Calculated properties

We ran r²SCAN on B bound to the Hf vacancy in hafnium carbide (HfC) in Fm-3m (4-fold C-coordinated B, matrix C moved away from the lattice positions) (remark: not checked against measurements; the lone vacancy reconstructs, with host C displaced off the lattice sites) and found that its vacancy trapping energy of interstitial boron neglecting zero-point energy (positive when trapping is favorable) is 4.97 eV and its E$_{bind}$(B_i–vacancy) incl. ZPE (attraction positive) is 5.00 eV. We ran RPBE on rescaled r2SCAN geometries on B bound to the C vacancy in zirconium carbide (ZrC) in Fm-3m (B at a site neighboring 6 Zr) (remark: not checked against measurements) and found that its vacancy trapping energy of interstitial boron neglecting zero-point energy (positive when trapping is favorable) is 2.19 eV and its trapping energy of interstitial boron at the vacancy (positive if trapping is favourable, including r2SCAN zero-point energy) is 2.22 eV. When B bound to the Si vacancy in tantalum disilicide (TaSi$_{2}$) in P6$_{2}$22 (B with 7 Si and 5 Ta neighbors) is calculated with r²SCAN (remark: not checked against measurements), the vacancy trapping energy of interstitial boron neglecting zero-point energy (positive when trapping is favorable) is 2.13 eV and the E$_{bind}$(B_i–vacancy) incl. ZPE (attraction positive) is 2.19 eV.